{"compound": "K2BH4", "space_group": "P21/m, monoclinic", "method": "the RPA on a reaction (on r²SCAN's orbitals)", "ΔE_RPA for H2 evolution [eV per molecule]": 1.05}